r2SCAN run on LiGdAg3Ir3(SO4)8 [P-1] (remark: the magnetic order is undecided) finished: largest atomic moment = 6.87 μB, magnetisation = 0.14 T, lead of parallel spins over the best other order = 0.0 meV per magnetic atom
r2SCAN run on Ni7Ga [Fm-3m] finished: largest atomic moment = 0.87 μB, magnetisation = 0.54 T, size of the spin polarisation at Fermi level = 65 %, lead of parallel spins over the best other order = 38 meV per magnetic atom
r²SCAN+U+rVV10 run on Cu15O8 [C2/m] (remark: the magnetic order is undecided) finished: largest atomic moment = 0.09 μB, magnetisation = 0.03 T, size of the spin polarisation at Fermi level = 64 %
r²SCAN+rVV10 run on KOsF6 [R-3] finished: largest atomic moment = 1.41 μB, magnetisation = 0.00 T, lead of parallel spins over the best other order = -1 meV per magnetic atom
r²SCANh run on Mg16TcSb7N24 [Pm] (remark: the magnetic order is undecided) finished: largest atomic moment = 0.91 μB, magnetisation = 0.04 T
HSE06 run on YMn11Ge11O33(BO3) [P1] (remark: the magnetic order is undecided) finished: largest atomic moment = 4.24 μB, magnetisation = 0.08 T, lead of parallel spins over the best other order = -18.5 meV per magnetic atom
r²SCAN+U run on GaCrO3 [R32] finished: largest atomic moment = 2.42 μB, magnetisation = 0.00 T, lead of parallel spins over the best other order = -18 meV per magnetic atom
r2SCAN run on KSc9Zr4O2 [P-6m2] (remark: the magnetic order is undecided) finished: largest atomic moment = 0.49 μB, magnetisation = 0.10 T, size of the spin polarisation at Fermi level = 16 %, lead of parallel spins over the best other order = 0.0 meV per magnetic atom
r²SCAN+U run on K6FeW2O12 [C2/m] finished: largest atomic moment = 1.44 μB, magnetisation = 0.00 T, lead of parallel spins over the best other order = -2 meV per magnetic atom
r2SCAN run on Mn5Fe2Co12 [R3] finished: largest atomic moment = 3.35 μB, magnetisation = 2.31 T, size of the spin polarisation at Fermi level = 12 %, lead of parallel spins over the best other order = 75.1 meV per magnetic atom
r²SCAN+rVV10 run on U3ScSb5 [P63/mcm] (remark: the magnetic order is undecided) finished: largest atomic moment = 2.49 μB, magnetisation = 0.38 T, size of the spin polarisation at Fermi level = 54 %, lead of parallel spins over the best other order = 0.0 meV per magnetic atom
r2SCAN run on Co8Ga [I4/mmm] finished: largest atomic moment = 1.87 μB, magnetisation = 1.63 T, size of the spin polarisation at Fermi level = 52 %, lead of parallel spins over the best other order = 193 meV per magnetic atom
r²SCAN+U run on MgMnTeO6 [P312] finished: largest atomic moment = 2.59 μB, magnetisation = 0.00 T, lead of parallel spins over the best other order = -3 meV per magnetic atom
r2SCAN run on CoTa3S6 [P6322] (remark: the magnetic order is undecided) finished: largest atomic moment = 2.08 μB, magnetisation = 0.00 T, size of the spin polarisation at Fermi level = 0.00 %, lead of parallel spins over the best other order = -4 meV per magnetic atom
r²SCAN+U run on ScIrMo6O16 [Immm] (remark: the magnetic order is undecided) finished: largest atomic moment = 1.27 μB, magnetisation = 0.42 T, size of the spin polarisation at Fermi level = 100 %
r2SCAN run on Fe2Pd7 [C2/m] finished: largest atomic moment = 3.53 μB, magnetisation = 0.81 T, size of the spin polarisation at Fermi level = 57 %, lead of parallel spins over the best other order = 38 meV per magnetic atom
r2SCAN run on GdIn6GaSe20 [P21] (remark: the magnetic order is undecided) finished: largest atomic moment = 6.98 μB, magnetisation = 0.10 T, lead of parallel spins over the best other order = 0.0 meV per magnetic atom
r²SCAN+U run on Sc3TaMo4O20 [P-1] (remark: the magnetic order is undecided) finished: largest atomic moment = 0.82 μB, magnetisation = 0.05 T, lead of parallel spins over the best other order = 0.0 meV per magnetic atom
r2SCAN run on Sr7LaCu4V4O24 [P-43m] finished: largest atomic moment = 0.90 μB, magnetisation = 0.00 T, size of the spin polarisation at Fermi level = 0.00 %, lead of parallel spins over the best other order = -48.1 meV per magnetic atom
r2SCAN run on Ta2W2Co2PbSn [Pmm2] (remark: the magnetic order is undecided) finished: largest atomic moment = 0.68 μB, magnetisation = 0.00 T, size of the spin polarisation at Fermi level = 0.00 %, lead of parallel spins over the best other order = -1 meV per magnetic atom
r2SCAN run on spinel CuTi2S4 finished: largest atomic moment = 0.31 μB, magnetisation = 0.07 T, size of the spin polarisation at Fermi level = 55 %, lead of parallel spins over the best other order = 7 meV per magnetic atom
r²SCANh run on UHf22SnO24N16 [P1] (remark: the magnetic order is undecided) finished: largest atomic moment = 1.56 μB, magnetisation = 0.03 T
r2SCAN run on NdPa4O10 [R-3m] (remark: 4f moments left out; the magnetic order is undecided) finished: largest atomic moment = 0.70 μB, magnetisation = 0.17 T, size of the spin polarisation at Fermi level = 98 %, lead of parallel spins over the best other order = 0.0 meV per magnetic atom
r2SCAN run on Na11Nb4O16 [C2/m] (remark: the magnetic order is undecided) finished: largest atomic moment = 0.20 μB, magnetisation = 0.03 T, lead of parallel spins over the best other order = 1 meV per magnetic atom
r2SCAN run on ScCo3B2 [P6/mmm] finished: largest atomic moment = 0.55 μB, magnetisation = 0.00 T, size of the spin polarisation at Fermi level = 0.00 %, lead of parallel spins over the best other order = -13 meV per magnetic atom
r²SCAN+U run on FeTi15O32 [I-4m2] (remark: the magnetic order is undecided) finished: largest atomic moment = 3.39 μB, magnetisation = 0.08 T, lead of parallel spins over the best other order = 0.0 meV per magnetic atom
r²SCAN+rVV10 run on Ba2Ir [P-3m1] (remark: the magnetic order is undecided) finished: largest atomic moment = 0.01 μB, magnetisation = 0.01 T, size of the spin polarisation at Fermi level = 1 %
r2SCAN run on MnN [P63/mmc] finished: largest atomic moment = 3.20 μB, magnetisation = 0.00 T, size of the spin polarisation at Fermi level = 0.00 %, lead of parallel spins over the best other order = -226 meV per magnetic atom; vs observed: MnN (θ, tetragonally distorted rocksalt, I4/mmm): ordered moment 3.3 μB (for Mn, 298 K, neutron powder diffraction)
r2SCAN run on Li17GdTa18CO35 [Cm] (remark: the magnetic order is undecided) finished: largest atomic moment = 6.78 μB, magnetisation = 0.12 T, lead of parallel spins over the best other order = 0.0 meV per magnetic atom
r²SCAN+U run on PbNiO3 [R3c] finished: largest atomic moment = 1.67 μB, magnetisation = 0.00 T, lead of parallel spins over the best other order = -45 meV per magnetic atom
r2SCAN run on Ba35GdGe15SiO4 [Pm] finished: largest atomic moment = 7.21 μB, magnetisation = 0.00 T, lead of parallel spins over the best other order = -1 meV per magnetic atom
r2SCAN run on RuTaO4 [C2/m] (remark: the magnetic order is undecided) finished: largest atomic moment = 0.60 μB, magnetisation = 0.00 T, size of the spin polarisation at Fermi level = 0.00 %, lead of parallel spins over the best other order = -2.3 meV per magnetic atom